According to DFT-HSE06, Pt2BrCl3 in Cmc21 has a calculated Eg (direct) of 3.15 eV, a calculated SOC-corrected band gap of 2.87 eV, a mass density of 5.12 g cm⁻³ and an energy relative to the most stable decomposition products of 4 meV atom⁻¹.

At the r2SCAN+rVV10 level, Ca4Y2WO8F4 in P-1 shows an enthalpy of formation of -3.63 eV per atom.

According to r2SCAN+U ΔSCF, scaled to measurement, LuBaHO2 in P3221 has an estimated lowest 4f→5d absorption energy of Ce³⁺ of 2.36 eV.

At the DFT-r2SCAN level, InScN2 in R-3m shows a modulus of elasticity in shear of 117 GPa and a tensile modulus of 293 GPa.